Computed values

At the r²SCAN+D3(BJ) level, trigonal ordered AlSe0.5S0.5 (P3m1) shows a calculated minimum direct band gap of 2.767 eV.
According to DFT (PBEsol), a neutral Hf monovacancy in tetragonal ordered Hf0.5Ti0.5O2 (P-42_1m) (24-atom supercell) has a net spin magnetisation per cell of 3.969 Bohr magnetons and a highest spin moment of any atom of 0.726 Bohr magnetons.
According to DFT (PBE), cubic Ni7Pt (Fm-3m) has a unit-cell edge length a of 7.186 angstrom.
According to DFT (PBE), the (010) facet of orthorhombic TiO2 (Pnma) (thickness t = 7.5 Å) has an E_vac − E_VBM of 7.71 eV. As measured, TiO2 (anatase, I41/amd) has an ionisation energy of 7.3 eV (valence band maximum relative to vacuum).